DFT results

| crystal | system | theory | remark | molecular ΔE_ads (negative for binding) [eV] |
|---|---|---|---|---|
| amorphous SiO2 with 4.1 OH per 100 Å² of surface | WCl5 adsorbed on a full inhibitor layer of acetic acid (bound by AcOH + OH* → C2H3O2* + H2O; 3.4 per nm²), 1.45 nm² of surface per supercell | rev-vdW-DF2//r²SCAN+rVV10 | not checked against measurements; one patch of a glass that a learned potential made; the slab has a lower form | -1.08 |
| amorphous HfO2 with 6.7 OH per 100 Å² of surface | tetrakis(dimethylamido)hafnium adsorbed on a full inhibitor layer of butanethiol (bound by BuSH + OH* → C4H9S* + H2O; 3.3 per nm²), less one molecule per cell,, 1.19 nm² of surface per supercell | HSE06-D3(BJ)//r²SCAN+rVV10 | not checked against measurements; one patch of a glass that a learned potential made | -0.96 |
| clean tungsten (110) surface | AlCl3 adsorbed on a full inhibitor layer of aniline (bound by aniline → C6H6N* + ½ H2; 2.0 per nm²), 1.48 nm² of surface per supercell | optB88-vdW//r²SCAN+rVV10 | not checked against measurements | -2.50 |
| clean molybdenum (110) surface | tricarbonyl(cycloheptatriene)molybdenum adsorbed on a full inhibitor layer of butanethiol (bound by BuSH → C4H9S* + ½ H2; 5.9 per nm²), 1.54 nm² of surface per supercell | rev-vdW-DF2//r²SCAN+rVV10 | not checked against measurements | -0.41 |
| amorphous Al2O3 with 7.2 OH per 100 Å² of surface | MoOCl4 adsorbed on a full inhibitor layer of acetylacetone (enol) (bound by Hacac + OH* → C5H7O2* + H2O; 3.6 per nm²), less one molecule per cell,, 1.11 nm² of surface per supercell | HSE06-D3(BJ)//r²SCAN+rVV10 | not checked against measurements; a better pose may have been missed; its electronic state is in doubt; one patch of a glass that a learned potential made; the slab has a lower form | -0.71 |
| a-Si3N4 with 4.3 NH2/nm² and 4.3 NH/nm² | dichlorobis(cyclopentadienyl)hafnium adsorbed on a full inhibitor layer of acetylacetone (enol) (bound by Hacac + NH2* → C5H7O2* + NH3; 3.4 per nm²), 1.16 nm² of surface per supercell | rev-vdW-DF2//r²SCAN+rVV10 | not checked against measurements; one patch of a glass that a learned potential made; the slab has a lower form | -0.70 |
| clean ruthenium (0001) surface | tricarbonyl(trimethylenemethane)ruthenium adsorbed on a full inhibitor layer of C6H6 (bound by C6H6 → C6H6*; 2.5 per nm²), less one molecule per cell,, 1.57 nm² of surface per supercell | r²SCAN+rVV10 | not checked against measurements | -4.01 |
| bare (100) face of TiN | W(CO)6 adsorbed, 1.16 nm² of surface per supercell | r²SCAN+rVV10 | not checked against measurements | -1.71 |
| amorphous Ta2O5 with 4.7 OH per nm² | tricarbonyl(1,3-cyclohexadiene)ruthenium adsorbed, 1.27 nm² cell | ωB97M-V//r²SCAN+rVV10 | not checked against measurements; one patch of a glass that a learned potential made; the slab has a lower form | -1.15 |
| Si(100)-(2×1), with one H on each dimer atom | GeH4 adsorbed, 1.18 nm² cell | rev-vdW-DF2//r²SCAN+rVV10 | not checked against measurements | -0.20 |
| clean copper (111) surface | HfI4 adsorbed, 0.88 nm² of surface per supercell | rev-vdW-DF2//r²SCAN+rVV10 | this method missed its lab check on desorption | -2.14 |